Simulation summary

| formula | space group | system | theory | remark | result |
|---|---|---|---|---|---|
| AlO | P41212 | at the lattice parameters of GaO | GGA-PBEsol | - | elastic tensor component C13 56.28 GPa; elastic tensor component C33 179.8 GPa; elastic tensor component C44 46.90 GPa; Poisson's ratio (Voigt–Reuss–Hill average) 0.286; longitudinal wave speed c_L in a polycrystal 7.801 km s⁻¹; speed of sound (shear waves, polycrystal) 4.268 km s⁻¹ |
| BaZnSb2 | P4/nmm | +2.4% biaxial strain parallel to (001), zero out-of-plane strain | HSE | - | energy relative to the unstrained structure 11.69 meV per atom; average of the two in-plane principal stresses (tension taken as positive) 2.413 GPa |
| LiLaNiSi | F-43m | - | HSE | - | V/N 17.0 Å³ per atom |
| Cu2CdTiSeS3 | P1 | - | SevenNet-l3i5 (machine-learned potential) | - | incompressibility 58 GPa |
| BaAl2SnO6 | P4/mmm | - | GGA-PBEsol | - | formation energy -2.37 eV/atom |
| Cd5Hg2S7 | R3m | - | r²SCAN | - | formation energy -0.62 eV/atom |
| CaAg2GeO4 | I222 | - | HSE | doubtful: it includes the strain energy of another functional's geometry | formation energy -1.44 eV/atom |
| CuPN2 | I-42d | +2.4% biaxial strain parallel to (001), zero out-of-plane strain | r²SCAN | - | 50th-percentile optical transition energy 8.144 eV; energy relative to the unstrained structure 14.14 meV per atom; average of the two in-plane principal stresses (tension taken as positive) 9.921 GPa |